Calculated properties

Ge₅SSe₃Te (R3m, no. 160), +0.5% (0001) biaxial strain
functional: DFT (LDA)
remark: doubtful: it relaxed to a cell whose proportions differ from the given one's by over 8%
mean atomic volume: 22.3 Å^3/atom

Pt2Mo-type MoNi2 (Immm)
functional: GAM
ΔH_f: 0.01 eV/atom